Calculated properties

With PBEsol, we obtain for the N(C) defect in Sc8C3Se3O in No. 166 (1 of 6 replaced) a substitutional energy of -2.31 eV.
Calculations on Ni substituting for Si in Ti3FeAl3Si2 in P31m (1 in 6) with HSE12s yield a DOS near EF (about ±0.4 eV) of 0.371 states/eV per atom.
With MACE-MPA-0 (machine-learned potential), we obtain for CaIr2SiGe in No. 129 a C44 of 42.25 GPa, a Poisson's ratio νH in the Hill approximation of 0.364, a longitudinal sound velocity vl (polycrystalline) of 4.484 km/s, a polycrystalline transverse sound velocity of 2.075 km/s and a ΘD (elastic) of 267.4 K.
Calculations on a neutral Pd vacancy in Ca2Pd2Cu4P5 in I4/mmm (26-atom cell, from the pure elements) with r²SCAN+SOC yield a formation enthalpy of 0.76 eV.
Calculations on the Au(Se) defect (4-fold site) in Bi2Se3O10 in No. 15 (1 of 6 replaced) with PBEsol0 yield a theoretical width of the largest electronic gap close to EF of 2.152 eV, a theoretical HOMO-LUMO gap of 1.857 eV, a total spin moment ms of the cell of 3 Bohr magnetons and a maximum site-projected spin moment of 0.682 Bohr magnetons.
Calculations on BaAlSiH in No. 156 with SCAN yield a median optical transition energy E_med of 3.119 eV.
With r²SCAN, we obtain for a (110) surface slab of ordered Ba0.75Ca0.25 (t ≈ 14 Å, outermost Ba atoms replaced with La) an E_vac − EF of 2.82 eV.
With HSE06, we obtain for the Br(O) defect (6-fold site) in T′-lanthanum cuprate in No. 139 (1 of 20 replaced) a substitutional energy of 1.90 eV.
With r²SCAN, we obtain for RbCaCO3F in No. 187 a formation energy of -2.62 eV per atom.
With MACE-MPA-0 (machine-learned potential), we obtain for Zr2TaSe5Te in No. 8 (remark: doubtful: it includes the strain energy of another functional's geometry) a formation energy of -1.07 eV per atom.
Calculations on a (110) surface slab of Sn (tin) (slab thickness of about 8 Å) with r²SCAN yield a DOS near EF (about ±0.2 eV) of 0.488 states/eV per atom.
With r²SCAN, we obtain for intermetallic LaYAgZn in No. 99 an a of 3.661 Å and a length of lattice vector c of 7.473 Å.
Calculations on ScAl5As5Se in P1 with r²SCAN yield a theoretical bandgap of 0.00 eV.
With HSE06, we obtain for the neutral Sb(Pd) defect in Pd3SbO8 in No. 166 (24-atom supercell, referenced to the pure elements) (remark: doubtful: it includes the strain energy of another functional's geometry) a formation enthalpy of -3.22 eV.
Calculations on the neutral F(i) defect in KSnFBr2 in No. 11 (calculated in a cell of 30 atoms) with r²SCAN yield a total spin moment ms of the cell of 1 Bohr magnetons and a maximum site-projected spin moment of 0.129 Bohr magnetons.
Calculations on Ga2AlAs3 in P31m with PET-MAD-S 1.6 (machine-learned potential) yield a volume per atom of 22.9 Å³/atom.